bare (111) face of copper, (2,4-dimethylpentadienyl)(ethylcyclopentadienyl)ruthenium adsorbed on a full inhibitor layer of acetic acid (bound by AcOH → C2H3O2* + ½ H2; 6.7 per nm²), less one molecule per cell,, simulation cell cross-section 1.48 nm² | r²SCAN+rVV10 | shortest distance from the molecule's Ru to an inhibitor's H 3.12 Å | Δz of the precursor's Ru from the undisturbed layer's top heavy atom, positive above it 2.6 Å | q_Bader of the adsorbed molecule 0.01 e